Calculated properties

Within PBEsol on HSE06 geometries, Mn on Ga's site next to O on N's site in wurtzite GaN (space group P63mc) (charge 0, spin 5/2, about Cs symmetry, nucleus: Ga with 4 N at 1.91 to 1.96 Å, 3.16 Å from the atom with the most spin, mean of 2 alike) is found to have a quadrupole coupling eQVzz/h of ⁶⁹Ga of -8.32 MHz and a net spin on the atom (in its Voronoi cell) of 0.013 electrons.
Hg on Ga's site in beta-Ga2O3 (space group C2/m) (charge 0, spin 1/2, on the Ga site with 6 O at a mean 2.00 Å, about C1 symmetry, nucleus: Ga with 6 O at 1.94 to 2.04 Å, 3.13 Å from the atom with the most spin) was studied in hybrid DFT (HSE06), where its quadrupole coupling eQVzz/h of ⁶⁹Ga equals -6.69 MHz, its field-gradient asymmetry η equals 0.58, its net spin on the atom (in its Voronoi cell) equals -0.001 electrons, its net s spin on the atom (in its PAW sphere) equals -0.001 electrons, its net p spin on the atom (in its PAW sphere) equals -0.002 electrons and its net d spin on the atom (in its PAW sphere) equals 0.001 electrons.